First-principles data

crystal	space group	functional	result
MgRh3Si7	R-3c	DFT (r2SCAN)	modulus of rigidity 73.5 GPa; Young modulus 191 GPa; Poisson ratio (ν) 0.30; D<sub>calc</sub> 5.46 g/cm3; K 160 GPa; A<sub>U</sub> 0.05
CdIn<sub>6</sub>Cl<sub>8</sub>	#148	r2SCAN+rVV10	centroid of the occupied Cl 3p PDOS (E<sub>VBM</sub> = 0) -2.82 eV
NiPd<sub>5</sub>Cu<sub>4</sub>	#123	DFT (r2SCAN)	highest spin moment in any atom-centred sphere 1.11 μ_B
FeAl<sub>4</sub>	#15	DFT (r2SCAN)	enthalpy of formation -0.1 eV atom⁻¹